{"compound": "Zn2Au2YMg", "space_group": "P-3m1, #164", "method": "HSE06", "DOS near EF (about ±0.2 eV) [states/eV per atom]": 0.384}
{"compound": "Ga5InP6", "space_group": "P-4m2, #115", "system": "in the unit cell of InGa5As6", "method": "HSE06", "calculated bandgap [eV]": 1.49}
{"compound": "TaPb2O4", "space_group": "I4/mmm, #139", "system": "at 2 GPa", "method": "TM", "DOS near EF (about ±0.2 eV) [states/eV per atom]": 0.382}
{"compound": "Cs6B2AsP3", "space_group": "P1", "method": "r2SCAN", "static dielectric constant": 9.1}
{"compound": "AuAl3As2Se2", "space_group": "P-4m2", "method": "r2SCAN", "remark": "without LO-TO splitting", "highest phonon wavenumber at q = 0 (without LO–TO splitting) [1/cm]": 396}
{"compound": "AlZnAsSe", "space_group": "R3m, #160", "method": "HSE06", "volume per atom [Å3/atom]": 23.0}
{"compound": "ordered Ga0.6In0.4P0.8Sb0.2", "space_group": "Cm, #8", "method": "SevenNet-0 (machine-learned potential)", "Debye temperature from elastic wave velocities [K]": 252.8}
{"compound": "ZrSr6O8", "space_group": "Fm-3m, #225", "method": "DD-RSH-CAM", "calculated bandgap [eV]": 6.71}
{"compound": "TiAg2S3", "space_group": "Cc, #9", "method": "r2SCAN", "harmonic average of the effective mass of holes over crystal directions [m_0]": 1.134, "highest Γ-point phonon frequency of the simulation cell [1/cm]": 441.9}
{"compound": "Al2CuAuSe4", "space_group": "I-4, #82", "method": "SevenNet-l3i5 (machine-learned potential)", "polycrystalline shear modulus in the Voigt-Reuss-Hill approximation [GPa]": 17.84, "Young's modulus E in the Hill approximation [GPa]": 48.80, "C11 [GPa]": 77.38, "C12 [GPa]": 52.48, "C13 [GPa]": 54.04, "C33 [GPa]": 79.57}
{"compound": "ordered Mg0.25Hg0.25Zn0.5Te", "space_group": "I-42m, #121", "method": "PBEsol", "effective mass of electrons [m_0]": 0.08}
{"compound": "SnAu2MgCa", "space_group": "I-4m2, #119", "method": "HISS", "volume per atom [Å3/atom]": 23.3}
{"compound": "ilmenite-type sodium niobate", "system": "-2% isotropic strain within the (0001) plane", "method": "HSE06", "calculated bandgap [eV]": 5.75, "measured": "unstrained NaNbO3 (Pbcm): band gap = 3.4 eV (approximate typical value)"}
{"compound": "AlZnNO", "space_group": "Pmc2_1, #26", "method": "PBEsol", "calculated bandgap [eV]": 1.92}
{"compound": "ZnInScSe3", "space_group": "Cmcm, #63", "system": "+2% isotropic strain within the (010) plane", "method": "rev-vdW-DF2", "volume per atom [Å3/atom]": 24.8}
{"compound": "ScYLi2I8", "space_group": "C2/m, #12", "method": "PET-OMat-S+D3(BJ) (machine-learned potential)", "volume per atom [Å3/atom]": 34.6}
{"compound": "HfLu2N3", "space_group": "P-3m1, #164", "method": "PBEsol", "heat of formation [eV per atom]": -1.96}
{"compound": "Pb5SnFe6", "space_group": "Imm2, #44", "method": "PBEsol", "alloy formation enthalpy from the P6/mmm parent compounds FeSn and FePb [meV atom⁻¹]": 1.452, "Poisson's ratio (Voigt–Reuss–Hill average)": 0.268, "longitudinal wave velocity of the polycrystalline aggregate [km s⁻¹]": 3.604, "shear sound speed (polycrystalline) [km s⁻¹]": 2.029, "Debye temperature from elastic wave velocities [K]": 252.8}
{"compound": "ordered GaTa0.5Nb0.5O4", "space_group": "P2, #3", "method": "HSEsol+SOC", "calculated bandgap [eV]": 4.92}
{"compound": "aluminum monoxycarbide", "space_group": "P-4m2, #115", "method": "PBEsol", "harmonic average of the effective mass of holes over crystal directions [m_0]": 0.691, "polycrystalline shear modulus in the Voigt-Reuss-Hill approximation [GPa]": 92.03, "Young's modulus E in the Hill approximation [GPa]": 230.7, "C11 [GPa]": 325.6, "C12 [GPa]": 78.81}
{"compound": "Cu2GaYTe4", "space_group": "P2/m, #10", "method": "PET-OMat-S (machine-learned potential)", "remark": "without LO-TO splitting", "highest phonon wavenumber at q = 0 (without LO–TO splitting) [1/cm]": 173}
{"compound": "InCuSiTe3Se", "space_group": "P1, #1", "method": "r2SCAN", "harmonic average of the effective mass of holes over crystal directions [m_0]": 0.281}
{"compound": "ordered Al0.75In0.25Se", "space_group": "Pm-3m, #221", "system": "+1.6% strain along the [110] axis, no transverse cell relaxation", "method": "HSE06", "remark": "without LO-TO splitting", "highest phonon wavenumber at q = 0 (without LO–TO splitting) [1/cm]": 184}
{"compound": "SnHfO4", "space_group": "Cmmm, #65", "method": "PET-OMAD-S (machine-learned potential)", "remark": "without LO-TO splitting", "highest phonon wavenumber at q = 0 (without LO–TO splitting) [1/cm]": 749}